GaB2P3 in P3m1, #156 (at 16 GPa) was studied in GGA-PBEsol, where its calculated energy band gap equals 0.00 eV.

B20 RuGe in P2_13, #198 (-1% uniaxial strain along [111]) was studied in PET-OMat-S (machine-learned potential), where its ΔE vs. the undeformed cell equals 1.071 meV per atom and its uniaxial stress (+ tensile, − compressive) equals -2.441 GPa.

In3GaN2As2 in Cm (+1% biaxial strain in the (010) plane) was studied in GAM, where its cell volume per atom equals 21.8 Å³ per atom.

TaNbWMo in P4mm, #99 was studied in r2SCAN+SOC, where its density of states within about 0.2 eV of the Fermi energy equals 0.641 states/eV per atom and its mean Fermi speed equals 6.775 10⁵ m/s.

Within TM, BaCaAuP in F-43m, #216 is found to have a m_h* (harmonic average over directions) of 0.274 m_0.

BaSr2Zn in P4/mmm, #123 was studied in MACE-MPA-0 (machine-learned potential) (remark: without LO-TO splitting), where its maximum zone-center phonon frequency (no LO-TO splitting) equals 96 1/cm.

Ca4MgTe4S in Immm, #71 was studied in revTPSS (remark: doubtful: it includes the strain energy of another functional's geometry), where its formation enthalpy equals -1.64 eV/atom.

Within PET-MAD-S 1.6 (machine-learned potential), BaCaMgTe3 in Cmcm, #63 is found to have a formation enthalpy of -1.70 eV/atom.

Within DFT-LDA, Al2Ir in Pmmm, #47 is found to have a formation enthalpy of -0.62 eV/atom.

Hf2VS3Se3 in R3, #146 was studied in HSE (remark: doubtful: it includes the strain energy of another functional's geometry), where its formation enthalpy equals -1.36 eV/atom.

Within GGA-PBEsol, zincblende BeSe in F-43m, #216 (+1.6% biaxial strain in the (110) plane) is found to have a calculated energy band gap of 2.37 eV. As measured, unstrained BeSe (F-43m) has a band gap of 4.2 eV.

CsHHfF6 in P1, #1 (on the lattice of TlHHfF6) was studied in GGA-PBEsol (remark: without LO-TO splitting), where its maximum zone-center phonon frequency (no LO-TO splitting) equals 1649 1/cm.

Al in R-3m, #166 was studied in DFT-LDA, where its density of states within about 0.4 eV of the Fermi energy equals 0.376 states/eV per atom and its highest zone-center phonon frequency of the computed cell equals 278.1 1/cm.

Within RPA@r2SCAN, AsSeCl in P63mc (remark: doubtful: it includes the strain energy of another functional's geometry) is found to have a formation enthalpy of -0.38 eV/atom.

C in R-3m, #166 (+2.4% uniaxial strain along [0001]) was studied in DFT-LDA, where its calculated energy band gap equals 0.00 eV. In experiments on unstrained C (diamond, Fd-3m), the band gap is 5.4 eV (300 K).

Within r²SCAN, RbInO2 in R-3m, #166 (+3% uniaxial strain along [0001]) is found to have a ΔE vs. the undeformed cell of 6.572 meV per atom and a uniaxial stress (+ tensile, − compressive) of 4.707 GPa.